1. transition state of the gas-phase addition MoO2(acac)2 + BCl3 → MoO(BCl2O)(acac)2Cl, singlet path, step 1 of 2; acac: acetylacetonate: ωB97X-D3(BJ) B-Cl distance (bond that the reaction breaks) 1.94 Å, B-Cl Mayer bond order (bond that the reaction breaks) 0.76, Mo-Cl distance (bond that the reaction forms) 2.77 Å, Mo-Cl Mayer bond order (bond that the reaction forms) 0.57, B-O distance (bond that the reaction forms) 1.45 Å, B-O Mayer bond order (bond that the reaction forms) 0.95
2. encounter complex for gas-phase conversion of BCl(CH3)2 and Al(CH3)3 into B(CH3)3 and Al(CH3)2Cl by ligand exchange, in the singlet electronic state: ωB97X-D3(BJ) B-Cl distance (bond that the reaction breaks) 1.82 Å, B-Cl Mayer bond order (bond that the reaction breaks) 1.07, Al-C distance (bond that the reaction breaks) 1.97 Å, Al-C Mayer bond order (bond that the reaction breaks) 1.00, B-C distance (bond that the reaction forms) 3.02 Å, B-C Mayer bond order (bond that the reaction forms) 0.06